| Crystal | Symmetry | Functional | Result | lab value |
|---|---|---|---|---|
| Cu₃PO₄ | P3̄m1, No. 164 | r²SCAN | calculated density 5.22 g/cm^3; energy relative to competing phases 98 meV atom⁻¹; cohesive energy per atom 4.56 eV atom⁻¹ | - |
| ScRhZrRuTe₂ | R3m, No. 160 | r²SCAN | calculated density 7.97 g/cm^3; energy relative to competing phases 11 meV atom⁻¹; cohesive energy per atom 5.33 eV atom⁻¹ | - |
| Sr₄Th₈Sn₃Bi₄Sb₅ | P6₃mc, No. 186 | r²SCAN+rVV10 | calculated density 7.90 g/cm^3; energy relative to competing phases 81 meV atom⁻¹; cohesive energy per atom 4.82 eV atom⁻¹; D(E_F) 0.23 per eV per atom | - |
| Ca2NiCuAs2 | P-6m2 | HSE | calculated density 4.92 g/cm^3 | - |
| W₇Mo₄Tc₂Pb intermetallic | P4/nmm, No. 129 | r²SCAN+rVV10 | calculated density 15.01 g/cm^3; energy relative to competing phases 37 meV atom⁻¹; cohesive energy per atom 7.05 eV atom⁻¹; D(E_F) 0.55 per eV per atom | - |
| K₂SbOF₅ | C2/m, No. 12 | r²SCAN+rVV10 | calculated density 3.79 g/cm^3; energy relative to competing phases 13 meV atom⁻¹; cohesive energy per atom 4.01 eV atom⁻¹ | - |
| InGa2Te3 | C2/m | r²SCAN+rVV10 | calculated density 5.44 g/cm^3; energy relative to competing phases 2 meV atom⁻¹; cohesive energy per atom 3.12 eV atom⁻¹ | - |
| NH₄MgF₃ | I4/mcm, No. 140 | r²SCAN | calculated density 2.48 g/cm^3; energy relative to competing phases -2 meV atom⁻¹; cohesive energy per atom 3.96 eV atom⁻¹ | - |
| Ba₅Sb₂O₂ | Amm2, No. 38 | r²SCAN | calculated density 5.29 g/cm^3; energy relative to competing phases 38 meV atom⁻¹; cohesive energy per atom 4.30 eV atom⁻¹ | - |
| Ba₂Cd(PO₄)₂ | R3̄m, No. 166 | r²SCAN | calculated density 5.41 g/cm^3; cohesive energy per atom 5.38 eV atom⁻¹ | - |
| BaPd₂Si₂ (barium palladium silicide) | P4/nmm, No. 129 | r²SCAN | calculated density 6.43 g/cm^3; cohesive energy per atom 4.57 eV atom⁻¹; D(E_F) 0.455 per eV per atom | - |
| Ca₃V₁₂O₂₉(BO₃) | P1, No. 1 | HSE | calculated density 3.18 g/cm^3; energy relative to competing phases 33 meV atom⁻¹ | - |
| TiSi₂O₆ | Pbca, No. 61 | r²SCAN | calculated density 3.19 g/cm^3; cohesive energy per atom 6.55 eV atom⁻¹ | - |
| ScZrPt₆ intermetallic | P6₃/mmc, No. 194 | r²SCAN | calculated density 16.90 g/cm^3; energy relative to competing phases 33 meV atom⁻¹; cohesive energy per atom 6.56 eV atom⁻¹; D(E_F) 0.61 per eV per atom | - |
| CoZn3Ga | R-3m | r²SCAN | calculated density 6.64 g/cm^3; energy relative to competing phases 57 meV atom⁻¹; cohesive energy per atom 2.45 eV atom⁻¹ | - |
| RuC₂O₂I₂ | P1̄, No. 2 | r²SCAN+rVV10 | calculated density 4.25 g/cm^3; cohesive energy per atom 5.02 eV atom⁻¹ | - |
| AgAu3V4O16 | P-1 | r²SCAN | calculated density 5.21 g/cm^3; energy relative to competing phases 65 meV atom⁻¹; cohesive energy per atom 4.68 eV atom⁻¹ | - |
| Be₂₀PoS₁₉ | I4̄, No. 82 | r²SCAN | calculated density 2.78 g/cm^3; energy relative to competing phases 30 meV atom⁻¹; cohesive energy per atom 4.49 eV atom⁻¹ | - |
| NH4Tl3Ge4Cl12 | P1 | r²SCAN+rVV10 | calculated density 3.88 g/cm^3; energy relative to competing phases 15 meV atom⁻¹; cohesive energy per atom 3.19 eV atom⁻¹ | - |
| SnAs2O7 | P21/c | r²SCAN | calculated density 4.51 g/cm^3; energy relative to competing phases -50 meV atom⁻¹; cohesive energy per atom 4.35 eV atom⁻¹ | - |
| Sr₃Zn₂Sc₂As₂O₅ | I4/mmm, No. 139 | r²SCAN | calculated density 5.13 g/cm^3; energy relative to competing phases 0 meV atom⁻¹; cohesive energy per atom 5.14 eV atom⁻¹ | - |
| W₄O₁₁ (tungsten oxide) | P2/m, No. 10 | r²SCAN | calculated density 7.14 g/cm^3; energy relative to competing phases 38 meV atom⁻¹; cohesive energy per atom 6.48 eV atom⁻¹; D(E_F) 0.25 per eV per atom | - |
| LiGdHg7Cd7Te8Se8 | P1 | HSEsol | calculated density 6.71 g/cm^3; energy relative to competing phases 80 meV atom⁻¹ | - |
| TaNb₂Ge₆ (tantalum niobium germanide) | C222, No. 21 | r²SCAN | calculated density 9.19 g/cm^3; energy relative to competing phases 8 meV atom⁻¹; cohesive energy per atom 5.18 eV atom⁻¹; D(E_F) 0.45 per eV per atom | - |
| Ca₂Hf₃ZrC₄O₂ | Pmma, No. 51 | r²SCAN | calculated density 8.37 g/cm^3; energy relative to competing phases 94 meV atom⁻¹; cohesive energy per atom 7.11 eV atom⁻¹; D(E_F) 0.10 per eV per atom | - |
| YBiTe₃ (yttrium bismuth telluride) | R3̄, No. 148 | r²SCAN+rVV10 | calculated density 6.20 g/cm^3; energy relative to competing phases 96 meV atom⁻¹; cohesive energy per atom 3.76 eV atom⁻¹ | YBiTe3 (Bi2Te2S type, R-3m): density 6.78 g/cm³ (directly measured density) |
| Li2MgNb4O8 | P2/m | r²SCAN | calculated density 5.80 g/cm^3; energy relative to competing phases 5 meV atom⁻¹; cohesive energy per atom 6.22 eV atom⁻¹ | - |
| Sc3Al5O12 | Ia-3d | r²SCAN | calculated density 3.86 g/cm^3; energy relative to competing phases 27 meV atom⁻¹; cohesive energy per atom 6.69 eV atom⁻¹ | - |
| MgPd₆In₅ intermetallic | Cmmm, No. 65 | r²SCAN | calculated density 9.96 g/cm^3; energy relative to competing phases 1 meV atom⁻¹; cohesive energy per atom 3.80 eV atom⁻¹; D(E_F) 0.31 per eV per atom | - |
| Sr₂Pb₆La₄V₅S₂₂ | P1̄, No. 2 | r²SCAN+rVV10 | calculated density 5.49 g/cm^3; energy relative to competing phases 14 meV atom⁻¹; cohesive energy per atom 4.89 eV atom⁻¹ | - |
| Ni2Al2O2(AsO3)(AsO4) | P21/m | r²SCAN+U | calculated density 4.58 g/cm^3; energy relative to competing phases 81 meV atom⁻¹ | - |
| Ruddlesden-Popper K₃Mn₂F₇ | - | r²SCAN+rVV10 | calculated density 3.24 g/cm^3; cohesive energy per atom 4.33 eV atom⁻¹ | - |